First-principles data

| Compound | System | Method | Remark | a [Å] | Lattice parameter c [Å] |
|---|---|---|---|---|---|
| wurtzite AlN with Zr on 6.25% of the cation sites and compensating vacancies on 2.08% of the cation sites | stress-free, one quasi-random Al44Zr3N48 cell | HSE06 | not checked against measurements | 3.150 | 4.950 |
| layered hexagonal (held flat) AlN with Lu on 8.33% of the cation sites | clamped to the wurtzite phase's (0001) plane at +1% biaxial strain, one quasi-random Al44Lu4N48 cell | r2SCAN | not checked against measurements | 3.192 | 4.436 |